Simulation summary

vdW-DF2 gives orthorhombic CuGe₂Bi₃ in Imm2 a near-Fermi-level density of states (DOS, window half-width ≈ 0.2 eV) of 0.306 states/eV per atom.

PET-OMat-S (machine-learned potential) predicts that rhombohedral ZnCuNiLu in R3m has a K0 of 82 GPa.

DFT-PBEsol predicts that Li3Lu2ScPt3Ge3 in Imm2 has a lowest zone-center optical phonon frequency (negative if imaginary) of 60.38 1/cm.

DFT-PBEsol gives orthorhombic Ga₂In₄P₃Sb₃ in Pmm2 a V/N of 28 Å3/atom.

DFT-r2SCAN predicts that Au5Al in P4/mmm has a V/N of 17 Å3/atom.

DFT-PBEsol gives monoclinic ordered PbS₀.₈Te₀.₂ in C2/m a V/N of 27 Å3/atom.

DFT-PBEsol gives Cu2InAlS4 in I-42m a V/N of 19 Å3/atom.

vdW-DF gives PbMoF6 in R-3 (remark: doubtful: it relaxed to a cell whose proportions differ from the given one's by over 8%; without LO-TO splitting) a highest Γ-point phonon frequency of 557 1/cm.

DFT-PBEsol gives Na6H4IBr in C2/m a lowest zone-center optical phonon frequency (negative if imaginary) of 53.12 1/cm, a one-third of the trace of the high-frequency dielectric tensor of 3.380 and an isotropically averaged refractive index n(λ → ∞) of 1.838.

DFT-PBEsol gives tetragonal CaNaP in P4/nmm a C33 of 86.50 GPa, a C44 of 32.62 GPa, a Voigt-Reuss-Hill Poisson ratio ν_VRH of 0.208, a longitudinal sound velocity vl (polycrystalline) of 6.105 km s⁻¹, a transverse sound velocity vt of the polycrystalline aggregate of 3.705 km s⁻¹ and a Debye temperature from elastic constants of 431.7 K.

optB88-vdW gives cubic Mo₄HfSc in F4̄3m a calculated band gap of 0.0 eV.

r2SCAN+rVV10 predicts that PdNb2Se6 in C2/m has a calculated density of 6.365 g/cm3, an average distance from each atom to its closest neighbor of 2.528 angstrom, a lattice constant a of 12.60 angstrom, a unit-cell edge length b of 3.386 angstrom, a unit-cell parameter c of 10.47 angstrom and a ∠(a, c) of the conventional cell of 116.5 deg.